## CdCl2-type NiI2 in R-3m
vdW-DF3-opt2 results
remark: in its own antiferromagnetic order
net magnetic moment: 0.00 μB per atom

## K2Mn(SO4)2·2H2O in #2
PBE+U results
remark: in its own antiferromagnetic order
net magnetic moment: 0.00 μB per atom

## LiEuPSe4 in Ama2
DFT (PBE) results
remark: in its own antiferromagnetic order
net magnetic moment: 0.00 μB per atom

## Mn3Sn in P63/mmc
vdW-DF3-opt2 results
remark: in its own antiferromagnetic order
net magnetic moment: 0.00 μB per atom

## lanthanum nickel boride LaNi12B6 in #36
rev-vdW-DF2 results
net magnetic moment: 0.00 μB per atom

## cubic Laves phase ZrCr2
BEEF-vdW results
net magnetic moment: 0.00 μB per atom

## β-MnS in F-43m
optB88-vdW results
remark: in its own antiferromagnetic order
net magnetic moment: 0.00 μB per atom

## lutetium in #194
DFT-LDA results
net magnetic moment: 0.00 μB per atom

## tolbachite (copper(II) chloride) in #12
BLYP results
remark: it relaxed far from the starting structure; in its own antiferromagnetic order
net magnetic moment: 0.00 μB per atom

## C40 tantalum disilicide
r²SCANh results
net magnetic moment: 0.00 μB per atom

## rock-salt nickel oxide
LAK results
remark: in its own antiferromagnetic order
net magnetic moment: 0.00 μB per atom

## garnet-type Co3Al2Si3O12
MS2 results
remark: in its own antiferromagnetic order
net magnetic moment: 0.00 μB per atom